Calculated properties

[G₀W₀@r²SCAN + r²SCAN relaxation energies] GeSi3 [P-4m2, tetragonal], lanthanum-for-silicon substitution (La_Si), ordered alloy, 2g site coordinated by 2 Si and 2 Ge, mean distance 2.38 Å (remark: less sure for a partly filled d or f shell; a charge may not be stable; not converged with the cell's size; not checked against measurements): (0/1+) charge transition level above the VBM = 0.42 eV, (1-/0) charge transition level above the VBM = 0.64 eV
[r2SCAN meta-GGA] monoclinic HfO2 [P21/c], Te on O's site, on the O site with 3 Hf neighbours at a mean 2.08 Å, net spin 1 μB at charge +3 and 0 μB at charge +2, in a metastable form at charge +3 (remark: it has rearranged away from the named sites; one charge is never the lowest (negative U); this method missed its lab check): (2+/3+) charge transition level above the VBM = 1.18 eV, (2+/3+) charge transition level below the CBM = 3.41 eV
[DD-r²SCAN] sapphire (aluminium oxide), selenium-for-oxygen substitution (Se_O), spin-polarized, total moment 1 μB at charge state +5 and 0 μB at charge state +4 (remark: it has rearranged away from the named sites; an unsure charge correction): (4+/5+) charge transition level above the VBM = 2.08 eV, (4+/5+) charge transition level below the CBM = 8.07 eV
[G₀W₀@r²SCAN + r²SCAN relaxation energies] B-Ta2O5 [C2/c], interstitial Ti (remark: a lower state may be missing; less sure for a partly filled d or f shell; a charge may not be stable; the host's gap is unsure; a doubtful quasiparticle; not converged with the cell's size; not checked against measurements): (0/1+) charge transition level above the VBM = 4.32 eV
[dielectric-dependent range-separated hybrid r²SCAN] P on Te's site in free-standing monolayer GaTe (remark: the defect holds the carrier little better than the perfect sheet does; such values missed their lab check): (0/1+) charge transition level above the VBM = 0.26 eV, (0/1+) charge transition level below the CBM = 2.58 eV, ε(+1/0) − E_vac = -5.83 eV
[r²SCAN with HSE06 band edges] C-type dysprosium(III) oxide, interstitial molybdenum (Mo_i) (remark: a lower state may be missing; less sure for a partly filled d or f shell; an unsure finite-size correction; a charge may not be stable; the host's gap may be too narrow): (4+/5+) charge transition level above the VBM = 1.30 eV, (4+/5+) charge transition level below the CBM = 4.16 eV, (3+/4+) charge transition level above the VBM = 1.44 eV, (3+/4+) charge transition level below the CBM = 4.01 eV
[rev-vdW-DF2] Te-site Ni in free-standing 2H-MoTe2 single layer (remark: such values missed their lab check): (2-/1-) charge transition level above the VBM = 1.72 eV, (2-/1-) charge transition level below the CBM = -0.61 eV, ε(-1/-2) − E_vac = -3.36 eV
[DD-RSH-CAM] silicon-I, substitutional barium (Ba_Si) (remark: not converged with the cell's size): (0/1+) charge transition level above the VBM = 0.43 eV, (0/1+) charge transition level below the CBM = 0.66 eV, (1-/0) charge transition level above the VBM = 0.75 eV, (1-/0) charge transition level below the CBM = 0.34 eV [experiment: Si (Fd-3m): defect level below the conduction band 0.32 eV (for Ba, donor), defect level above the valence band 0.5 eV (for Ba, acceptor)]
[r²SCAN with HSE06 band edges] sinoite (disilicon dinitride oxide), cerium-for-silicon substitution (Ce_Si) (remark: less sure for a partly filled d or f shell; an unsure finite-size correction; a charge may not be stable; the host's gap may be too narrow; not checked against measurements): (3-/2-) charge transition level above the VBM = 6.18 eV, (3-/2-) charge transition level below the CBM = 0.44 eV
[DD-r²SCAN] diamond-cubic germanium, substitutional cobalt (Co_Ge), most stable geometry for each charge state: (1-/0) charge transition level above the VBM = 0.14 eV, shift per unit pressure of the (0/-1) defect level measured from the valence band edge, ET − EV = 8 meV/GPa, pressure coefficient of the (0/-1) transition level relative to the conduction band, as depth below the CBM = 40 meV/GPa [experiment: Ge (Fd-3m): defect level above the valence band 0.2 eV (for Co, acceptor)]
[PBEsol on r²SCAN geometries] an extra Ru atom in hydrogenated amorphous silicon carbonitride (SiCN:H) with 39% H, mean over cells' lowest sites (remark: not checked against measurements; the glass is a bond-switching model; this method may prefer other sites): (1-/0) charge transition level above the VBM = 2.88 eV
[HSE06 hybrid DFT] rutile MgF2 [P42/mnm], Si on F's site (remark: the host's gap may be too narrow): (1-/0) charge transition level above the VBM = 7.81 eV, (1-/0) charge transition level below the CBM = 1.65 eV, (2-/1-) charge transition level above the VBM = 8.34 eV, (2-/1-) charge transition level below the CBM = 1.13 eV
[DD-RSH-CAM] ceria (cerium(IV) oxide) [Fm-3m, cubic], interstitial zinc (Zn_i) (remark: r2SCAN misplaces the host's 4f levels; a lower state may be missing; this method missed its lab check): (1+/2+) charge transition level above the VBM = 3.51 eV, (1+/2+) charge transition level below the CBM = 1.62 eV
[HSE06 hybrid DFT] Mo on an outer site of N in free-standing monolayer MoSi2N4 (remark: such values missed their lab check): (1-/0) charge transition level above the VBM = 2.31 eV, (1-/0) charge transition level below the CBM = -0.03 eV, ε(0/-1) − E_vac = -3.48 eV
[PBEsol on r²SCAN geometries] interstitial Al solute atom in hydrogen-containing amorphous silicon nitride (SiN:H, 20% H), ensemble mean over amorphous models, lowest-energy site in each (remark: not checked against measurements; the glass is a bond-switching model; the guest binds to a flaw of the glass in some cells): (1+/3+) charge transition level above the VBM = 0.35 eV
[HSE06 hybrid DFT] cubic boron nitride, hydrogen-vacancy pair (H_i–Vac_B), most stable geometry for each charge state (remark: not checked against measurements): (1-/0) charge transition level above the VBM = 1.88 eV, shift per unit pressure of the (0/-1) defect level measured from the valence band edge, ET − EV = 1 meV/GPa, pressure coefficient of the (0/-1) transition level relative to the conduction band, as depth below the CBM = 3 meV/GPa